compound & case & theory & remark & Gibbs free energy of the second intermediate (bond cleaved, new group on the central atom) relative to the separated reactants at 25 °C [kJ/mol] \\
\hline
the aqueous cleavage of the Si-Ge bond of Si(OSiH3)3-GeH3 (a cluster model of SiGe under its native oxide) by HF & 3 further explicit waters, etchant at 1 mol/L, associative path & r²SCAN-D4/SMD//B3LYP-D4 & this method missed its lab check; a structure keeps a stray imaginary mode & 33.1 \\